Computed values

| crystal | symmetry | case | theory | remark | result | measured |
|---|---|---|---|---|---|---|
| ordered Al0.25Ga0.75Sb0.25P0.75 | R3m, rhombohedral | - | HSEsol | - | computed min. direct gap 1.094 eV | - |
| VAlGeN | P-6m2, hexagonal | at 1.5 GPa | DFT-PBEsol | doubtful | density of states within about 0.2 eV of the Fermi energy 0.710 states/eV per atom | - |
| In2SSe2 | P-6m2, hexagonal | - | MACE-MPA-0 (machine-learned potential) | - | formation energy from the elements -0.32 eV per atom | - |
| Ti3Nb2Cr3N8 | Pm | - | DFT-PBEsol | - | formation energy from the elements -1.20 eV per atom | - |
| CoZnNaF6 | P4_2nm, tetragonal | - | PBE+U | - | formation energy from the elements -2.54 eV per atom | - |
| Al4CuRh | I422, tetragonal | - | AM05 | - | computed band gap 0.00 eV | - |
| TaNbN2 | P-6 | - | PET-MAD-S 1.6 (machine-learned potential) | - | C44 182.4 GPa | - |
| ordered Mg0.5Zn0.5HfO3 | R3, rhombohedral | - | DFT (LDA) | - | εs 16.2 | - |
| BiSbSeTe2 | Cm, monoclinic | - | PBE+D3 | - | energy per atom referenced to the P21/m atomic arrangement 1.210 meV atom⁻¹ | - |
| zinc-blende AlP | - | +1.6% uniaxial strain along [110] | DFT-r2SCAN | - | total energy per atom referenced to zero strain 2.176 meV atom⁻¹; uniaxial stress (tension positive) 2.113 GPa | - |
| SnIn | Cmme, orthorhombic | - | rev-vdW-DF2 | without LO-TO splitting | highest optical phonon frequency at Γ 84 cm^-1 | - |
| ordered MgS0.5Se0.5 | P-4m2, tetragonal | - | DFT-PBEsol | - | incompressibility 53 GPa | - |
| matlockite (PbFCl) | P4/nmm | at 6 GPa | AM05 | - | effective mass of electrons 0.39 mₑ | - |
| AlFe3 | Fm-3m, cubic | - | DFT-PBE | - | magnetic moment 1.49 μB/atom | saturation moment per atom 1.3 μB |
| HFeSe2 | Pnnm, orthorhombic | +2% biaxial strain in the (001) plane | DFT-PBE | - | maximum first-shell bond length around iron 2.487 angstrom; out-of-plane strain ε⊥ for the (001) orientation -1.239 % | - |
| ordered Ti0.5Zr0.5O2 | R-3m, rhombohedral | - | DFT-PBEsol | - | average volume per atom 10.0 A^3/atom | - |